Computed values

DFT-r2SCAN run on Hf3MoN4 [#187] finished: bulk modulus B = 288 GPa
PET-OMat-S (machine-learned potential) run on W2Al3 [#139] finished: bulk modulus B = 153 GPa
rSCAN run on HfPtSi [#216] finished: bulk modulus B = 176 GPa
DFT-PBEsol run on Si2GeSn [Pmm2], +1.5% biaxial strain in the (001) plane finished: bulk modulus B = 65 GPa